Relaxed structures from a DFT study of Ar on W's site at the 1/2⟨111⟩ 71° mixed dislocation in W (Im-3m)

They can include metastable forms and reference structures, such as a clean host or a free molecule. Learned potentials proposed many of the starting structures, and made any amorphous part.

The defect in the dipole's cell (ArW608), relaxed in PBEsol with the first 411 atoms held:
609
Lattice="37.532 0 -0.4553 1.2473 31.2353 0.4388 0 0 8.1959" pbc="T T T"
W 36.922 8.81 -0.157
W 33.022 10.916 -0.154
W 36.726 13.341 -0.213
W 33.29 2.059 -0.055
W 29.279 4.149 -0.1
W 21.42 4.219 -0.142
W 37.208 4.397 -0.07
W 25.363 6.362 -0.116
W 33.159 6.452 -0.11
W 17.566 6.561 -0.118
W 29.231 8.595 -0.12
W 21.526 8.669 -0.101
W 25.385 10.83 -0.106
W 17.797 11.057 -0.054
W 21.614 13.177 -0.065
W 37.399 0.061 0.01
W 13.908 8.953 -0.039
W 6.756 9.249 0.12
W 10.371 11.446 0.058
W 6.653 13.708 0.131
W 2.994 11.273 0.212
W 3.523 6.744 0.343
W 3.838 2.419 0.469
W 7.911 0.322 0.568
W 7.907 4.784 0.565
W 15.943 0.062 0.672
W 20.04 2.066 0.737
W 11.978 2.424 0.666
W 35.546 11.012 0.735
W 24.043 4.155 0.781
W 31.907 4.207 0.823
W 16.131 4.413 0.751
W 27.957 6.356 0.797
W 20.171 6.474 0.792
W 35.771 6.537 0.798
W 12.288 6.76 0.789
W 24.091 8.611 0.802
W 31.803 8.641 0.783
W 16.423 8.842 0.838
W 27.934 10.818 0.79
W 20.313 10.959 0.836
W 35.968 2.169 0.872
W 12.826 11.303 0.92
W 16.62 13.393 0.892
W 20.399 15.504 0.876
W 16.709 17.959 0.935
W 9.076 9.259 1.008
W 9.16 13.718 0.997
W 12.926 15.843 0.955
W 9.161 18.182 1.005
W 5.337 20.39 1.029
W 12.977 20.359 0.983
W 16.852 22.491 0.982
W 9.16 22.655 1.008
W 13.052 24.835 1.013
W 5.264 24.85 1.003
W 17.036 26.93 1.043
W 9.16 27.111 1.008
W 5.193 29.272 0.968
W 13.122 29.267 1.047
W 5.451 11.428 1.072
W 1.678 13.475 1.123
W 5.385 15.907 1.051
W 1.591 18.018 1.079
W 1.912 8.925 1.174
W 2.36 4.516 1.311
W 6.277 6.861 1.318
W 2.561 0.18 1.399
W 6.558 2.53 1.437
W 10.575 0.283 1.526
W 14.682 2.297 1.61
W 10.719 4.663 1.593
W 37.92 15.684 1.569
W 22.698 1.971 1.667
W 30.627 1.967 1.747
W 26.66 4.128 1.707
W 18.784 4.309 1.671
W 34.549 4.293 1.742
W 22.768 6.404 1.702
W 30.556 6.389 1.712
W 14.949 6.658 1.708
W 26.66 8.584 1.707
W 18.968 8.748 1.732
W 34.368 8.715 1.682
W 30.483 10.849 1.685
W 22.843 10.88 1.731
W 11.452 9.096 1.848
W 15.3 11.17 1.795
W 19.111 13.28 1.779
W 15.421 15.735 1.838
W 7.911 11.514 1.931
W 11.654 13.638 1.864
W 7.902 15.95 1.929
W 11.69 18.141 1.892
W 15.507 20.279 1.878
W 7.886 20.421 1.924
W 4.017 22.598 1.932
W 11.729 22.629 1.912
W 15.649 24.765 1.923
W 7.863 24.883 1.917
W 3.912 27.032 1.891
W 11.777 27.084 1.933
W 7.839 29.327 1.903
W 4.376 9.074 2.019
W 4.16 13.613 1.998
W 4.102 18.114 1.963
W 15.78 29.173 1.978
W 19.877 31.177 2.043
W 0.517 11.131 2.072
W 0.861 6.637 2.158
W 35.952 31.177 2.249
W 5.245 0.282 2.342
W 1.129 2.289 2.257
W 5.096 4.655 2.27
W 9.261 2.533 2.429
W 13.256 0.18 2.469
W 17.369 2.176 2.541
W 9.531 6.867 2.54
W 36.726 13.341 2.519
W 29.279 4.149 2.632
W 21.42 4.219 2.59
W 13.451 4.529 2.555
W 25.363 6.362 2.616
W 33.159 6.452 2.622
W 17.566 6.561 2.614
W 29.231 8.595 2.612
W 21.526 8.669 2.631
W 36.922 8.81 2.575
W 25.385 10.83 2.626
W 33.022 10.916 2.578
W 37.399 0.061 2.742
W 33.29 2.059 2.677
W 37.208 4.397 2.662
W 13.908 8.953 2.693
W 17.797 11.057 2.678
W 21.614 13.177 2.667
W 14.137 13.515 2.74
W 17.91 15.619 2.723
W 10.371 11.446 2.79
W 10.42 15.925 2.807
W 14.206 18.062 2.78
W 6.628 18.173 2.849
W 18.023 20.182 2.768
W 10.435 20.409 2.82
W 6.588 22.644 2.835
W 14.294 22.57 2.815
W 2.66 24.786 2.824
W 10.456 24.877 2.831
W 6.541 27.09 2.815
W 2.529 29.18 2.769
W 10.478 29.326 2.844
W 6.756 9.249 2.852
W 2.994 11.273 2.944
W 6.653 13.708 2.863
W 2.88 15.809 2.904
W 2.798 20.323 2.869
W 14.401 27.02 2.856
W 18.451 29.062 2.905
W 3.523 6.744 3.075
W 3.838 2.419 3.201
W 7.911 0.322 3.3
W 7.907 4.784 3.297
W 15.943 0.062 3.404
W 11.978 2.424 3.398
W 20.04 2.066 3.469
W 24.043 4.155 3.513
W 16.131 4.413 3.483
W 27.957 6.356 3.529
W 20.171 6.474 3.524
W 35.771 6.537 3.53
W 12.288 6.76 3.521
W 24.091 8.611 3.534
W 31.803 8.641 3.515
W 27.934 10.818 3.522
W 35.546 11.012 3.467
W 35.968 2.169 3.604
W 31.907 4.207 3.555
W 16.423 8.842 3.57
W 20.313 10.959 3.568
W 16.62 13.393 3.624
W 20.399 15.504 3.608
W 9.076 9.259 3.741
W 12.826 11.303 3.652
W 9.16 13.718 3.729
W 12.926 15.843 3.687
W 16.709 17.959 3.667
W 9.161 18.182 3.737
W 12.977 20.359 3.715
W 16.852 22.491 3.714
W 9.16 22.655 3.74
W 13.052 24.835 3.745
W 5.264 24.85 3.735
W 9.16 27.111 3.74
W 5.193 29.272 3.7
W 5.451 11.428 3.804
W 5.385 15.907 3.783
W 1.591 18.018 3.811
W 5.337 20.39 3.761
W 17.036 26.93 3.775
W 13.122 29.267 3.779
W 1.912 8.925 3.906
W 1.678 13.475 3.855
W 2.36 4.516 4.043
W 6.277 6.861 4.05
W 2.561 0.18 4.131
W 6.558 2.53 4.169
W 10.576 0.283 4.258
W 14.682 2.297 4.342
W 10.719 4.663 4.325
W 37.92 15.684 4.301
W 22.698 1.971 4.399
W 26.66 4.128 4.439
W 18.784 4.309 4.403
W 22.768 6.404 4.434
W 30.556 6.389 4.444
W 14.949 6.658 4.44
W 26.66 8.584 4.439
W 34.368 8.715 4.414
W 30.483 10.849 4.417
W 30.627 1.967 4.479
W 34.549 4.293 4.474
W 18.968 8.748 4.464
W 22.843 10.88 4.463
W 15.3 11.17 4.526
W 19.111 13.28 4.511
W 11.452 9.096 4.58
W 11.655 13.638 4.596
W 15.421 15.735 4.57
W 11.69 18.141 4.624
W 15.507 20.279 4.61
W 11.729 22.629 4.644
W 7.863 24.883 4.649
W 3.912 27.032 4.623
W 7.839 29.327 4.635
W 7.911 11.514 4.663
W 4.16 13.613 4.73
W 7.902 15.95 4.661
W 4.102 18.114 4.695
W 7.886 20.421 4.656
W 4.017 22.598 4.664
W 15.649 24.765 4.655
W 11.777 27.084 4.665
W 15.78 29.173 4.71
W 4.376 9.074 4.751
W 0.517 11.131 4.804
W 19.877 31.177 4.775
W 0.861 6.637 4.89
W 1.129 2.289 4.989
W 5.096 4.655 5.002
W 35.952 31.177 4.981
W 5.245 0.282 5.074
W 13.256 0.18 5.201
W 9.261 2.533 5.161
W 17.369 2.176 5.273
W 21.42 4.219 5.322
W 13.451 4.529 5.287
W 25.363 6.362 5.348
W 17.566 6.561 5.346
W 9.53 6.866 5.272
W 29.231 8.595 5.344
W 36.922 8.81 5.307
W 33.022 10.916 5.31
W 36.726 13.341 5.251
W 33.29 2.059 5.409
W 29.279 4.149 5.364
W 37.207 4.397 5.394
W 33.159 6.452 5.354
W 21.526 8.669 5.363
W 13.908 8.953 5.425
W 25.385 10.83 5.358
W 17.797 11.057 5.41
W 21.614 13.177 5.399
W 37.399 0.061 5.474
W 10.371 11.446 5.522
W 14.137 13.515 5.472
W 17.91 15.619 5.455
W 10.42 15.925 5.539
W 14.206 18.062 5.511
W 18.023 20.182 5.5
W 14.294 22.57 5.547
W 6.541 27.09 5.547
W 2.529 29.18 5.501
W 6.756 9.249 5.584
W 6.653 13.708 5.595
W 2.88 15.809 5.636
W 6.628 18.173 5.581
W 2.798 20.323 5.601
W 10.435 20.409 5.552
W 6.588 22.644 5.567
W 2.66 24.786 5.556
W 10.456 24.877 5.563
W 14.401 27.02 5.588
W 18.451 29.062 5.637
W 10.478 29.326 5.576
W 2.994 11.273 5.676
W 3.523 6.744 5.807
W 3.838 2.419 5.933
W 7.911 0.322 6.032
W 7.907 4.784 6.029
W 15.943 0.062 6.136
W 11.978 2.424 6.13
W 20.04 2.066 6.201
W 24.043 4.155 6.245
W 16.131 4.413 6.215
W 31.803 8.641 6.246
W 35.546 11.012 6.199
W 35.968 2.169 6.336
W 31.907 4.207 6.287
W 27.957 6.356 6.261
W 20.171 6.474 6.256
W 35.771 6.537 6.262
W 12.288 6.76 6.253
W 24.091 8.611 6.266
W 16.423 8.842 6.302
W 27.934 10.818 6.254
W 20.313 10.959 6.3
W 20.399 15.504 6.34
W 12.826 11.303 6.384
W 16.62 13.393 6.356
W 12.926 15.843 6.419
W 16.709 17.959 6.399
W 12.977 20.359 6.447
W 16.852 22.491 6.446
W 5.193 29.272 6.432
W 9.076 9.26 6.472
W 5.451 11.428 6.536
W 9.16 13.718 6.46
W 5.385 15.907 6.515
W 1.591 18.018 6.543
W 9.161 18.182 6.469
W 5.337 20.39 6.493
W 9.16 22.655 6.472
W 13.052 24.835 6.477
W 5.264 24.85 6.467
W 17.036 26.93 6.507
W 9.16 27.111 6.472
W 13.122 29.267 6.511
W 1.912 8.925 6.638
W 1.678 13.475 6.587
W 2.36 4.516 6.775
W 6.277 6.861 6.782
W 2.561 0.18 6.863
W 6.558 2.53 6.901
W 10.575 0.283 6.99
W 37.92 15.684 7.033
W 22.698 1.971 7.132
W 14.682 2.297 7.074
W 18.784 4.309 7.135
W 10.719 4.663 7.057
W 34.368 8.715 7.146
W 30.483 10.849 7.149
W 30.627 1.967 7.211
W 26.66 4.128 7.171
W 34.549 4.293 7.206
W 22.768 6.404 7.166
W 30.556 6.389 7.176
W 14.949 6.658 7.172
W 26.66 8.584 7.171
W 18.968 8.748 7.196
W 22.843 10.88 7.195
W 19.111 13.28 7.243
W 11.452 9.096 7.312
W 15.3 11.17 7.259
W 11.654 13.638 7.328
W 15.421 15.735 7.302
W 15.507 20.279 7.342
W 7.911 11.514 7.395
W 7.902 15.95 7.393
W 4.102 18.114 7.427
W 11.69 18.141 7.356
W 7.886 20.421 7.388
W 4.017 22.598 7.396
W 11.729 22.629 7.376
W 15.649 24.765 7.387
W 7.863 24.883 7.381
W 3.912 27.032 7.355
W 11.777 27.084 7.397
W 15.78 29.173 7.442
W 7.839 29.327 7.367
W 4.376 9.074 7.483
W 0.517 11.131 7.536
W 4.16 13.613 7.462
W 19.877 31.177 7.507
W 0.861 6.637 7.622
W 1.129 2.289 7.721
W 5.096 4.655 7.734
W 35.952 31.177 7.713
W 5.245 0.282 7.806
W 13.256 0.18 7.933
W 9.261 2.532 7.893
W 17.369 2.176 8.005
W 13.451 4.529 8.019
W 9.531 6.866 8.004
W 14.137 13.515 8.204
W 17.91 15.619 8.187
W 14.206 18.062 8.244
W 18.023 20.182 8.232
W 2.529 29.18 8.234
W 10.42 15.925 8.271
W 6.628 18.173 8.313
W 2.798 20.323 8.333
W 10.435 20.409 8.284
W 6.588 22.644 8.299
W 14.294 22.57 8.279
W 2.66 24.786 8.288
W 10.456 24.877 8.295
W 14.401 27.02 8.32
W 6.541 27.09 8.279
W 10.478 29.326 8.308
W 2.88 15.809 8.368
W 18.451 29.062 8.369
W 25.342 1.911 -0.13
W 29.192 13.066 -0.134
W 25.402 15.31 -0.086
W 26.106 24.335 0.177
W 22.363 26.711 0.166
W 22.566 31.058 0.245
W 26.562 28.692 0.28
W 30.751 26.598 0.428
W 30.573 30.958 0.368
W 34.962 24.599 0.547
W 34.699 28.953 0.451
W 35.293 20.109 0.632
W 35.432 15.555 0.687
W 31.658 17.629 0.72
W 31.407 22.141 0.663
W 27.979 1.911 0.81
W 24.13 13.096 0.823
W 31.718 13.125 0.75
W 27.92 15.288 0.787
W 27.911 19.725 0.797
W 24.164 17.592 0.858
W 20.517 20.067 0.924
W 24.347 22.126 0.899
W 1.452 22.522 1.028
W 20.865 24.581 1.011
W 1.272 26.945 0.97
W 25.088 26.574 1.127
W 21.137 28.943 1.106
W 25.247 30.952 1.188
W 29.265 28.701 1.274
W 33.262 31.065 1.312
W 29.683 24.389 1.435
W 33.473 26.728 1.392
W 37.387 29.072 1.385
W 37.804 20.225 1.519
W 33.871 22.314 1.507
W 37.584 24.7 1.454
W 34.229 13.223 1.635
W 34.139 17.764 1.588
W 30.355 19.823 1.635
W 26.659 13.054 1.711
W 30.437 15.331 1.665
W 26.665 17.522 1.721
W 22.893 15.392 1.761
W 19.199 17.845 1.823
W 22.988 19.928 1.807
W 26.694 21.914 1.775
W 19.395 22.396 1.881
W 23.505 24.469 1.949
W 19.687 26.827 1.965
W 27.912 26.434 2.136
W 23.844 28.813 2.051
W 27.908 30.911 2.143
W 31.994 28.835 2.231
W 36.152 26.843 2.324
W 36.43 22.426 2.407
W 32.315 24.502 2.355
W 32.94 15.43 2.54
W 36.624 17.898 2.47
W 32.82 19.961 2.495
W 25.342 1.911 2.602
W 29.192 13.066 2.598
W 25.401 15.308 2.644
W 29.169 17.525 2.589
W 21.681 17.721 2.712
W 25.437 19.773 2.679
W 29.037 22.002 2.657
W 21.907 22.282 2.768
W 18.253 24.677 2.834
W 26.286 24.35 2.91
W 22.367 26.71 2.898
W 26.565 28.694 3.013
W 22.565 31.059 2.977
W 30.573 30.96 3.1
W 30.756 26.608 3.162
W 34.7 28.954 3.182
W 34.972 24.596 3.273
W 35.432 15.555 3.419
W 31.655 17.633 3.449
W 35.301 20.111 3.361
W 31.444 22.171 3.388
W 27.979 1.911 3.542
W 31.718 13.125 3.483
W 27.919 15.286 3.518
W 27.902 19.704 3.528
W 24.13 13.097 3.555
W 24.165 17.59 3.59
W 24.363 22.134 3.634
W 20.518 20.067 3.657
W 20.865 24.582 3.745
W 1.273 26.945 3.702
W 1.448 22.522 3.76
W 21.139 28.943 3.838
W 25.102 26.565 3.853
W 25.247 30.954 3.92
W 29.27 28.709 4.005
W 33.263 31.065 4.044
W 29.582 24.422 4.093
W 33.476 26.732 4.123
W 37.387 29.071 4.117
W 33.906 22.313 4.247
W 37.585 24.7 4.188
W 34.137 17.762 4.322
W 37.805 20.224 4.252
W 26.66 13.054 4.443
W 34.229 13.222 4.368
W 30.439 15.331 4.399
W 30.368 19.809 4.374
W 22.893 15.392 4.494
W 26.661 17.515 4.457
W 22.992 19.935 4.543
W 26.732 21.951 4.496
W 19.199 17.845 4.556
W 19.399 22.395 4.614
W 23.537 24.473 4.669
W 19.688 26.828 4.697
W 23.844 28.814 4.78
W 27.911 26.456 4.876
W 27.907 30.914 4.877
W 32.001 28.844 4.963
W 36.43 22.425 5.14
W 32.344 24.5 5.076
W 36.151 26.842 5.056
W 36.624 17.897 5.201
W 32.83 19.963 5.22
W 25.342 1.912 5.334
W 29.193 13.066 5.33
W 32.939 15.432 5.273
W 29.163 17.526 5.318
W 29.068 22.023 5.29
W 25.401 15.308 5.376
W 21.682 17.722 5.442
W 25.444 19.777 5.41
W 21.915 22.288 5.499
W 18.255 24.677 5.566
W 22.368 26.709 5.627
W 26.303 24.353 5.652
W 26.561 28.698 5.747
W 22.566 31.058 5.71
W 30.573 30.961 5.833
W 30.778 26.628 5.88
W 34.7 28.955 5.915
W 34.973 24.6 6.007
W 35.302 20.107 6.097
W 31.456 22.149 6.115
W 31.718 13.124 6.216
W 35.432 15.555 6.152
W 31.651 17.641 6.185
W 27.979 1.911 6.275
W 24.13 13.097 6.287
W 27.92 15.284 6.252
W 24.163 17.593 6.322
W 27.927 19.711 6.261
W 20.519 20.07 6.388
W 24.388 22.147 6.374
W 1.273 26.945 6.434
W 1.451 22.522 6.493
W 20.868 24.582 6.475
W 25.097 26.576 6.575
W 21.139 28.943 6.57
W 29.704 24.478 6.708
W 29.26 28.705 6.739
W 25.246 30.953 6.653
W 37.388 29.072 6.849
W 33.263 31.065 6.778
W 37.584 24.7 6.92
W 33.479 26.724 6.86
W 37.805 20.225 6.985
W 33.912 22.311 6.981
W 34.229 13.222 7.099
W 30.435 15.335 7.13
W 34.136 17.768 7.053
W 30.357 19.839 7.108
W 26.66 13.055 7.176
W 22.893 15.392 7.225
W 26.66 17.512 7.187
W 26.754 21.887 7.241
W 19.2 17.846 7.287
W 22.994 19.934 7.27
W 19.396 22.396 7.345
W 23.513 24.476 7.398
W 19.686 26.827 7.429
W 23.842 28.813 7.513
W 27.905 26.412 7.616
W 27.908 30.912 7.61
W 31.994 28.834 7.701
W 32.324 24.476 7.815
W 36.152 26.842 7.789
W 36.624 17.898 7.934
W 36.427 22.426 7.876
W 32.938 15.434 8.002
W 32.813 19.971 7.955
W 29.168 17.532 8.052
W 25.446 19.776 8.133
Ar 28.832 22.637 8.08
W 21.682 17.721 8.173
W 21.907 22.284 8.228
W 18.253 24.678 8.298
